Computed values

## fcc Cu Σ27(115)[1-10] symmetric tilt grain boundary with a solute Ru atom, energetically preferred site, 1.00 nm² of boundary area per solute atom
r2SCAN results
shortest Ru-Cu distance from the solute: 2.55 Å
Bader charge of the Ru solute: -0.20 e
Voronoi volume of the Ru solute: 12.8 Å³